formula; symmetry; method; result
cubic Mg3Al; No. 221; r2SCAN+rVV10; "W_ad on Al(111) (r²SCAN+rVV10) 1.49 J/m2; r2SCAN+rVV10 interfacial energy with Al(111) 0.31 J/m2; r2SCAN+rVV10 wetting ratio with Al(111) 0.68"
monoclinic Hf3SnO8; No. 3; r2SCAN+rVV10; "W_ad on Al(111) (r²SCAN+rVV10) 2.30 J/m2; r2SCAN+rVV10 wetting ratio with Al(111) 1.05"
tetragonal hafnium germanate (HfGeO4); No. 88; r2SCAN+rVV10; "W_ad on Al(111) (r²SCAN+rVV10) 1.91 J/m2; r2SCAN+rVV10 interfacial energy with Al(111) 0.62 J/m2; r2SCAN+rVV10 wetting ratio with Al(111) 0.87"
cubic Sc6Pd7Al16; No. 225; r2SCAN+rVV10; W_ad on Al(111) (r²SCAN+rVV10) 2.32 J/m2
Y4Ga2O; I4/mmm; r2SCAN+rVV10; "W_ad on Al(111) (r²SCAN+rVV10) 1.87 J/m2; r2SCAN+rVV10 interfacial energy with Al(111) 0.28 J/m2; r2SCAN+rVV10 wetting ratio with Al(111) 0.854"
cubic Li2PtAl; No. 216; r2SCAN+rVV10; "W_ad on Al(111) (r²SCAN+rVV10) 1.58 J/m2; r2SCAN+rVV10 wetting ratio with Al(111) 0.719"